Computed values

r2SCAN gives the (118) surface of ScPt2In7 (space group I4/mmm) (remark: perhaps lowered by a distortion) a surface formation energy of 0.9 J/m².
r2SCAN predicts that the (112) surface of Zr6C2O (space group Pnnm) has a work function φ of 3.4 eV.
r²SCAN, of the electrons alone, at long wavelengths gives Ca4LaO(BO3)3 (space group No. 8) a birefringence of 0.033 and a refractive index of 1.747.
r2SCAN predicts that PrNi5Sn (space group No. 194) has a formation enthalpy of -0.3 eV atom⁻¹.
r2SCAN predicts that the (10-11) surface of BaSiO3 (space group No. 166) has a surface formation energy of 0.3 J/m².
r²SCAN linear response, Monte Carlo gives Co3Pd (space group No. 194) (transition: Curie) a Curie temperature from linear response of 1919 K.
r²SCAN+rVV10 gives MoMn2P12 (space group No. 15) an elongation of the Wulff shape of 1, a degree of flatness of the equilibrium particle shape of 1.13, a fraction of the Wulff shape covered by the predominant {hkl} family of 22 %, a ⟨γ⟩_Wulff of 1.69 J/m², an E_f of a 5 nm nanoparticle of -0.188 eV atom⁻¹ and a sphericity Ψ of the equilibrium particle shape of 0.938.
HSE06+D3 predicts that CdAl4As4Se (space group No. 160) has a formation enthalpy of -0.6 eV atom⁻¹.